First-principles data

ordered In0.5Ga0.5As0.25Sb0.75 (space group P-4m2, no. 115) by DFT-r2SCAN => lowest zone-centre optic mode frequency (negative when imaginary) 44.45 1/cm
Sc4Se3STe2 (space group C2) by DFT-PBEsol => lowest zone-centre optic mode frequency (negative when imaginary) 26.00 1/cm
ScHfMo4 (space group F-43m) by PET-MAD-S 1.6 (machine-learned potential) => lowest zone-centre optic mode frequency (negative when imaginary) 135.6 1/cm
In3Ga2P4Sb (space group R3m), +0.8% biaxial strain in the (0001) plane by PET-OMAD-S (machine-learned potential) => lowest zone-centre optic mode frequency (negative when imaginary) 28.68 1/cm
barium ruthenium rhodium germanide (Ba2RuRhGe2) (space group P-4m2, no. 115) by PET-MAD-S 1.6 (machine-learned potential) => lowest zone-centre optic mode frequency (negative when imaginary) 80.36 1/cm
B19 WIr, (001) in-plane biaxial strain of +0.8% by PET-OMat-S (machine-learned potential) => lowest zone-centre optic mode frequency (negative when imaginary) 78.94 1/cm
AgIn2 (space group Fm-3m) by PET-OMAD-S (machine-learned potential) => lowest zone-centre optic mode frequency (negative when imaginary) 104.5 1/cm
Ba4Te3Se (space group Pm-3m), on the lattice of Ba4PoTe3 by r2SCAN+D3(BJ) => lowest zone-centre optic mode frequency (negative when imaginary) 42.31 1/cm, mean electronic dielectric constant ε∞ 5.079, polarization-averaged long-wavelength refractive index 2.254, signed birefringence (nε − nω) 0.000